- monoclinic GaPO₄ (No. 14), start: r²SCAN, carriers: electrons: G0W0 from r2SCAN, with spin-orbit coupling where it matters, averaged at 300 K, over all directions average electron effective mass (G0W0) 0.53 m0
- tetragonal ordered In₀.₈Ga₀.₂As (No. 119), start: HSE06, carriers: electrons: G0W0 from HSE06, with spin-orbit coupling where it matters, averaged at 300 K, over all directions average electron effective mass (G0W0) 0.04 m0
- tetragonal BeSiN₂ (No. 115), start: r²SCAN, carriers: electrons: G0W0 from r2SCAN, with spin-orbit coupling where it matters, averaged at 300 K, over all directions average electron effective mass (G0W0) 0.37 m0
- orthorhombic Mg₃BeAl₄Si₄C₉ (No. 63), start: r²SCAN, carriers: electrons: G0W0 from r2SCAN, with spin-orbit coupling where it matters, averaged at 300 K average electron effective mass (G0W0) 0.31 m0